Simulation summary

Q: What does MACE-MPA-0 (machine-learned potential) give for YLuAl2O6 [P-3m1]?
A: The lowest optical-branch frequency at the BZ center (negative for an imaginary mode) is 95.71 1/cm.

Task: estimate the r²SCAN result for BaMoWO6 [P-31c].
Answer: magnetic moment 0.22 μB/atom

Q: What does AK13 give for Si4GeSSe9 [Cm]?
A: The calculated energy band gap is 0.72 eV.

Q: What does r²SCAN give for NiAu3In [I4mm] ((100) plane strained biaxially by +1%)?
A: The mean atomic volume is 16.9 Å3/atom.